First-principles data

| Formula | Space group | Theory | Energy of formation [eV/atom] |
|---|---|---|---|
| W14TiHf | Cmmm | DFT-r2SCAN | -0.01 |